Simulation summary

DFT-r2SCAN predicts that VMg3O6 (space group R-3, no. 148) has an enthalpy of formation of -2.5 eV atom⁻¹.